First-principles data

1T-VSe2 [P-3m1], -1% uniaxial strain along [0001] / PBEsol+DMFT / maximum PM-phase persistent d-shell moment 0.628 μ_B / instantaneous d-shell moment (maximum over sites) 1.929 μ_B / quasiparticle mass enhancement 1.600
ordered K<sub>0.5</sub>Rb<sub>0.5</sub>NaS [P4mm, No. 99] / HSE06 / volume 27 Å³ per atom
ZrAlB4 [Pmmm], 1 + 1 superlattice / RPA@r²SCAN / enthalpy of formation -0.5 eV atom⁻¹
ordered Mg<sub>0.5</sub>Cd<sub>0.5</sub>S [P-4m2, No. 115] / r²SCAN / lowest q = 0 optical phonon frequency ν<sub>opt</sub> (minus sign if imaginary) 49.80 1/cm / mean high-frequency relative permittivity 4.530 / direction-averaged n(0) 2.128 / Δn (n<sub>e</sub> − n<sub>o</sub>) -0.015